Computed values

Q: What does a calculation of effective masses (r²SCAN on HSE06's structure, without spin-orbit coupling) give for Li2AgPO4 (Pmn21)?
A: The splitting between the top two valence bands at the VBM is 0.00 eV.